Calculated properties

Mg adatom on Nb(110) by r²SCAN+rVV10 -> shortest adatom–Nb bond length at the saddle point of the hop with the lowest activation energy 2.85 Å, saddle-point height over the outermost atom of the clean surface, lowest-energy hopping path 2.36 Å, Bader charge in the transition state (TS) of the easiest hop 0.85 e, size of the adatom's Hirshfeld spin moment at the activated state of the easiest hop 0.00 Bohr magnetons